DFT results

Ti$_3$SnH (Pm$\bar{3}$m, No. 221) by DFT (r2SCAN) => volume scaling exponent of the magnetic moment 5.06, K 126 GPa
Ti$_2$PtAl$_3$ (Cmmm, No. 65) by DFT (r2SCAN) => volume scaling exponent of the magnetic moment 2.30, K 144 GPa
Co$_4$RhAl$_5$ (P4/mmm, No. 123) by DFT (r2SCAN) => volume scaling exponent of the magnetic moment 3.32, K 188 GPa
Ba5Si (C2/m) by DFT (r2SCAN) => volume scaling exponent of the magnetic moment 0.44, K 9.6 GPa
WFe$_4$Pd (F$\bar{4}$3m, No. 216) by DFT (r2SCAN) => volume scaling exponent of the magnetic moment 1.21, K 189 GPa
Hf$_3$Co$_8$Au (P3m1, No. 156) by DFT (r2SCAN) => volume scaling exponent of the magnetic moment 1.10, K 175 GPa
Zr2Ag3 (P4/nmm) by DFT (r2SCAN) => volume scaling exponent of the magnetic moment 0.87, K 118 GPa
Ti$_5$SiB$_2$ (I4/mcm, No. 140) by DFT (r2SCAN) => volume scaling exponent of the magnetic moment 0.92, K 161 GPa
Sc$_7$Te (Cmcm, No. 63) by DFT (r2SCAN) => volume scaling exponent of the magnetic moment 1.48, K 61.2 GPa
LiEuSb (Pnma, No. 62) by r2SCAN+rVV10 => volume scaling exponent of the magnetic moment -0.01, K 38.5 GPa
MgMnInS$_4$ (Imma, No. 74) by DFT (r2SCAN) => volume scaling exponent of the magnetic moment 0.38, K 72.7 GPa
Y3FeIn3Ge2 (P-62m) by DFT (r2SCAN) => volume scaling exponent of the magnetic moment 0.86, K 78.5 GPa
Bi₂IrY₆ (P6̄2m, #189) by r2SCAN+rVV10 => volume scaling exponent of the magnetic moment 0.09, K 66.7 GPa
Hf$_2$WMn$_3$ (R$\bar{3}$m, No. 166) by DFT (r2SCAN) => volume scaling exponent of the magnetic moment 2.14, K 169 GPa
La$_{12}$Cr$_5$C$_{15}$ (P$\bar{6}$2m, No. 189) by DFT (r2SCAN) => volume scaling exponent of the magnetic moment 3.60, K 100 GPa
Co5Si (Cmmm) by DFT (r2SCAN) => volume scaling exponent of the magnetic moment 0.73, K 182 GPa
FeRhAs6 (C2/m) by DFT (r2SCAN) => volume scaling exponent of the magnetic moment 2.47, K 115 GPa
Y$_2$ZnInAl (P2$_1$/m, No. 11) by DFT (r2SCAN) => volume scaling exponent of the magnetic moment 0.55, K 66.2 GPa
cobalt monotelluride (P4/nmm, No. 129) by r2SCAN+rVV10 => volume scaling exponent of the magnetic moment 1.18, K 30.3 GPa
TaRuSe$_4$ (Pmn2$_1$, No. 31) by r2SCAN+rVV10 => volume scaling exponent of the magnetic moment 0.64, K 33.8 GPa
ScFe2GeC (Cmcm) by DFT (r2SCAN) => volume scaling exponent of the magnetic moment 1.48, K 143 GPa
Ni$_5$Ga (Cmmm, No. 65) by DFT (r2SCAN) => volume scaling exponent of the magnetic moment 1.68, K 205 GPa
Rh$_2$Pt$_3$Cu (P4/mmm, No. 123) by DFT (r2SCAN) => volume scaling exponent of the magnetic moment 5.07, K 242 GPa
CrPt$_5$P (P4/mmm, No. 123) by DFT (r2SCAN) => volume scaling exponent of the magnetic moment 0.45, K 231 GPa